Calculated properties

bare Ru(0001), reaction Ru(EtCp)2 → C14H17Ru* + H* (by C-H scission; Ru(EtCp)2 = bis(ethylcyclopentadienyl)ruthenium) at a full inhibitor layer of (dimethylamino)dimethyl(3,3,3-trifluoropropyl)silane (bound by SiMe2(C2H4CF3)(NMe2) → SiC7H15NF3* + ½ H2; 1.9 per nm²), less one molecule per cell,, 1.57 nm² cell, gas at 10 Pa by transition-state theory on optB88-vdW//r²SCAN+rVV10 (remark: not checked against measurements; an unconfirmed saddle; with estimated vibrations) -> Arrhenius activation energy of the reaction from the adsorbed state (250 °C) 0.69 eV, log10 of the rate constant of the reaction from the adsorbed state in s⁻¹ (250 °C) 6.5, log10 of the reverse rate constant in s⁻¹ (250 °C) 10.1, log10 of the reaction probability per collision (250 °C) 0.0
bare cobalt(0001), reaction Ru(chd)(CO)3 → C9H7O3Ru* + H* (by C-H scission; Ru(chd)(CO)3 = tricarbonyl(1,3-cyclohexadiene)ruthenium), 0.84 nm² cell, gas at 10 Pa by transition-state theory on rev-vdW-DF2//r²SCAN+rVV10 (remark: this method missed its lab check on sticking probabilities; a higher saddle may lie on the way; a lower path may exist; with estimated vibrations) -> Arrhenius activation energy of the reaction from the adsorbed state (250 °C) 0.38 eV, log10 of the rate constant of the reaction from the adsorbed state in s⁻¹ (250 °C) 10.6, log10 of the reverse rate constant in s⁻¹ (250 °C) 10.2, log10 of the reaction probability per collision (250 °C) 0.0
bare tungsten(110), reaction [C3H5O]* + Hf(NMe2)4 → NMe2* + [C3H5O]Hf(NMe2)3 (Hf(NMe2)4 = tetrakis(dimethylamido)hafnium) at a full inhibitor layer of acetone (bound by acetone → C3H5O* + ½ H2; 4.7 per nm²), 1.48 nm² cell, gas at 10 Pa by transition-state theory on r²SCAN+rVV10 (remark: not checked against measurements; with estimated vibrations) -> Arrhenius activation energy of the reaction from the adsorbed state (250 °C) 1.72 eV, log10 of the prefactor of the reaction from the adsorbed state in s⁻¹ (250 °C) 8.5, log10 of the rate constant of the reaction from the adsorbed state in s⁻¹ (250 °C) -8.1, log10 of the reverse rate constant in s⁻¹ (250 °C) 0.0, Arrhenius activation energy of desorption of the gaseous product (250 °C) 1.03 eV, log10 of the prefactor of desorption of the gaseous product in s⁻¹ (250 °C) 22.9
amorphous Al₂O₃ with 7.2 OH/nm², reaction O-H* + InMe3 → O-InMe2* + CH4 (InMe3 = trimethylindium) at a full inhibitor layer of (dimethylamino)trimethylsilane (bound by SiMe3(NMe2) + H* → SiC3H9* + C2H7N; 2.7 per nm²), less one molecule per cell,, 1.11 nm² cell, gas at 10 Pa by transition-state theory on optB88-vdW//r²SCAN+rVV10 (remark: not checked against measurements; one patch of a glass that a learned potential made; the slab has a lower form; with estimated vibrations) -> Arrhenius activation energy of the reaction from the adsorbed state (250 °C) 0.83 eV, log10 of the rate constant of the reaction from the adsorbed state in s⁻¹ (250 °C) 5.2, log10 of the reverse rate constant in s⁻¹ (250 °C) -7.6, Arrhenius activation energy of desorption of the gaseous product (250 °C) 0.36 eV, log10 of the rate constant of desorption of the gaseous product in s⁻¹ (250 °C) 11.3, log10 of the reaction probability per collision (250 °C) -1.9
bare copper(111), reaction Ru(EtCp)2 → C14H17Ru* + H* (by C-H scission; Ru(EtCp)2 = bis(ethylcyclopentadienyl)ruthenium) at a full inhibitor layer of 1,2,4-triazole (bound by triazole → C2H2N3* + ½ H2; 5.4 per nm²), less one molecule per cell,, 1.48 nm² cell, gas at 10 Pa by transition-state theory on rev-vdW-DF2//r²SCAN+rVV10 (remark: not checked against measurements; an unconfirmed saddle; the inhibitors move aside, over an unknown barrier; with estimated vibrations) -> Arrhenius activation energy of the reaction from the adsorbed state (250 °C) 2.11 eV, log10 of the rate constant of the reaction from the adsorbed state in s⁻¹ (250 °C) -6.5, log10 of the reverse rate constant in s⁻¹ (250 °C) 8.8, log10 of the reaction probability per collision (250 °C) -19.3
amorphous MoO3 with 4.1 OH per nm² (a model of molybdenum's native oxide), reaction [C4H9O3P]H* + Ru(EtCp)2 → [C4H9O3P]Ru(EtCp)* + EtCpH (Ru(EtCp)2 = bis(ethylcyclopentadienyl)ruthenium) at a full inhibitor layer of butylphosphonic acid (bound by BuPO3H2 + OH* → PC4H10O3* + H2O; 3.4 per nm²), 1.46 nm² cell, gas at 10 Pa by transition-state theory on HSE06-D3(BJ)//r²SCAN+rVV10 (remark: not checked against measurements; its electronic state is in doubt; may be too low, as electrons probably enter the slab's coarsely sampled conduction band; one patch of a glass that a learned potential made; with estimated vibrations) -> Arrhenius activation energy of the reaction from the adsorbed state (250 °C) 2.51 eV, log10 of the rate constant of the reaction from the adsorbed state in s⁻¹ (250 °C) -10.3, log10 of the forward rate per site in s⁻¹, ignoring the reverse reaction (250 °C) -20.5
(101) surface of α-cristobalite SiO₂ at a coverage of 4.9 OCH₃ nm⁻², reaction C-H* + RuO4 → C-(RuO4·H)*, 1.63 nm² cell, gas at 10 Pa by transition-state theory on optB88-vdW//r²SCAN+rVV10 (remark: r2SCAN+rVV10 missed its lab check on sticking probabilities) -> Arrhenius activation energy of the reaction from the adsorbed state (250 °C) 0.83 eV, log10 of the rate constant of the reaction from the adsorbed state in s⁻¹ (250 °C) 3.1, log10 of the reverse rate constant in s⁻¹ (250 °C) -3.7, log10 of the reaction probability per collision (250 °C) -8.3
Si(100)-(2×1), with one NH2 and one H on each dimer, and every NH2 on the same side of the row, reaction N-H* + Hf(NEtMe)4 → N-Hf(NEtMe)3* + HNEtMe (Hf(NEtMe)4 = tetrakis(ethylmethylamido)hafnium), 1.18 nm² cell, gas at 10 Pa by transition-state theory on rev-vdW-DF2//r²SCAN+rVV10 (remark: this method missed its lab check on sticking probabilities; crowded by its periodic images) -> Arrhenius activation energy of the reaction from the adsorbed state (250 °C) 0.22 eV, log10 of the rate constant of the reaction from the adsorbed state in s⁻¹ (250 °C) 10.0, log10 of the reverse rate constant in s⁻¹ (250 °C) 9.1, log10 of the reaction probability per collision (250 °C) -3.9
bare (100) face of TiN, reaction Mo(CO)6 → Mo(CO)5* + CO*, 1.16 nm² cell, gas at 10 Pa by transition-state theory on r²SCAN+rVV10 (remark: this method missed its lab check on sticking probabilities; a higher saddle may lie on the way; an unconfirmed saddle) -> Arrhenius activation energy of the reaction from the adsorbed state (250 °C) 0.57 eV, log10 of the prefactor of the reaction from the adsorbed state in s⁻¹ (250 °C) 13.7, log10 of the rate constant of the reaction from the adsorbed state in s⁻¹ (250 °C) 8.3, log10 of the reverse rate constant in s⁻¹ (250 °C) 0.4, log10 of the forward rate per site in s⁻¹, ignoring the reverse reaction (250 °C) 4.2
a-Si₃N₄ with an areal density of 4.3 per nm² for NH₂ and 4.3 per nm² for NH, reaction N-H* + Al(iBu)3 → N-Al(iBu)2* + isobutane (Al(iBu)3 = triisobutylaluminium), 2.33 nm² cell, gas at 10 Pa by transition-state theory on rev-vdW-DF2//r²SCAN+rVV10 (remark: this method missed its lab check on sticking probabilities; a lower path may exist; its edge-sharing tetrahedra may be unusually reactive; one patch of a glass that a learned potential made; the slab has a lower form) -> Arrhenius activation energy of the reaction from the adsorbed state (250 °C) 1.08 eV, log10 of the rate constant of the reaction from the adsorbed state in s⁻¹ (250 °C) 0.3, log10 of the reverse rate constant in s⁻¹ (250 °C) -8.1, log10 of the reaction probability per collision (250 °C) -3.5
bare molybdenum(110), reaction Mo(cht)(CO)3 → Mo(cht)(CO)2* + CO* (Mo(cht)(CO)3 = tricarbonyl(cycloheptatriene)molybdenum) at a full inhibitor layer of acetic acid (bound by AcOH → C2H3O* + O* + ½ H2; 3.9 per nm²), 1.54 nm² cell, gas at 10 Pa by transition-state theory on optB88-vdW//r²SCAN+rVV10 (remark: not checked against measurements; a spectator ligand has slipped on or left its metal; from a constrained structure, not a true saddle; the top may be a constrained point on the way into the layer; with estimated vibrations) -> Arrhenius activation energy of the reaction from the adsorbed state (250 °C) 1.16 eV, log10 of the rate constant of the reaction from the adsorbed state in s⁻¹ (250 °C) -1.5, log10 of the forward rate per site in s⁻¹, ignoring the reverse reaction (250 °C) -7.3
amorphous HfO₂ with 6.7 OH/nm², reaction CoCp(CO)2 → Co(C5H5)(CO)* + CO (CoCp(CO)2 = dicarbonyl(cyclopentadienyl)cobalt), 1.19 nm² cell, gas at 10 Pa by transition-state theory on optB88-vdW//r²SCAN+rVV10 (remark: r2SCAN+rVV10 missed its lab check on sticking probabilities; a higher saddle may lie on the way; one patch of a glass that a learned potential made; other bonds change too; the saddle may be that of another motion) -> Arrhenius activation energy of the reaction from the adsorbed state (250 °C) 1.56 eV, log10 of the rate constant of the reaction from the adsorbed state in s⁻¹ (250 °C) -1.9, log10 of the reverse rate constant in s⁻¹ (250 °C) 7.9, log10 of the reaction probability per collision (250 °C) -10.9
bare TiSi₂ (C54) (001), reaction C4H10O3P* + H2O → BuPO3H2 + OH* at a full inhibitor layer of butylphosphonic acid (bound by BuPO3H2 → PC4H10O3* + H*; 3.8 per nm²), 1.57 nm² cell, gas at 10 Pa by transition-state theory on rev-vdW-DF2//r²SCAN+rVV10 (remark: r2SCAN+rVV10 missed its lab check on layers' densities and losses; includes a rearrangement of the surface; the saddle may be that of another motion; the slab has a lower form) -> Arrhenius activation energy of the reaction from the adsorbed state (250 °C) 0.88 eV, log10 of the rate constant of the reaction from the adsorbed state in s⁻¹ (250 °C) 5.2
hydroxylated wurtzite ZnO(0001) (5.6 bridging OH/nm²), reaction O-H* + Hf(NMe2)4 → O-Hf(NMe2)3* + HNMe2 (Hf(NMe2)4 = tetrakis(dimethylamido)hafnium) at a full inhibitor layer of aniline (bound by aniline + OH* → C6H6N* + H2O; 4.9 per nm²), 1.44 nm² cell, gas at 10 Pa by transition-state theory on HSE06-D3(BJ)//r²SCAN+rVV10 (remark: not checked against measurements; from a constrained structure, not a true saddle; its electronic state is in doubt; the polar slab has an unscreened field; with estimated vibrations) -> Arrhenius activation energy of the reaction from the adsorbed state (250 °C) 7.12 eV, log10 of the rate constant of the reaction from the adsorbed state in s⁻¹ (250 °C) -61.0, log10 of the reaction probability per collision (250 °C) -74.3
hydroxylated monoclinic ZrO2(-111), with 4.5 bridging OH per nm², carrying the product of O-H* + MoCp2H2 → O-MoH2(C5H5)* + CpH, reaction MoH2(C5H5)* + H2 → MoH3* + CpH, 1.33 nm² cell, gas at 10 Pa by transition-state theory on ωB97M-V//r²SCAN+rVV10 (remark: not checked against measurements; the saddle covers only part of the step) -> Arrhenius activation energy of the reaction from the adsorbed state (250 °C) 0.79 eV, log10 of the rate constant of the reaction from the adsorbed state in s⁻¹ (250 °C) 2.8, log10 of the reverse rate constant in s⁻¹ (250 °C) 10.3, log10 of the reaction probability per collision (250 °C) -13.6
theta-TaN(0001), NH-terminated, with NH filling all sites of the next N layer, reaction N-H* + SiMe3(NMe2) → N-SiMe3* + HNMe2 (SiMe3(NMe2) = (dimethylamino)trimethylsilane), 0.89 nm² cell, gas at 10 Pa by transition-state theory on r²SCAN+rVV10 (remark: this method missed its lab check on sticking probabilities; a structure isn't fully relaxed) -> Arrhenius activation energy of the reaction from the adsorbed state (250 °C) 2.86 eV, log10 of the prefactor of the reaction from the adsorbed state in s⁻¹ (250 °C) 9.6, log10 of the rate constant of the reaction from the adsorbed state in s⁻¹ (250 °C) -17.9, log10 of the reverse rate constant in s⁻¹ (250 °C) -17.6, log10 of the reaction probability per collision (250 °C) -29.9